[r2SCAN+SOC] Au2CdSiS4 (I-42m): CBM effective mass = 0.11 m_e
[r2SCAN] CdAl4As4Se (R3m): CBM effective mass = 0.34 m_e
[HSE06] strontium lead selenide (Sr3PbSe4) (#123): CBM effective mass = 0.19 m_e
[GAM] Cs5AuO2Te (P4/mmm): CBM effective mass = 0.55 m_e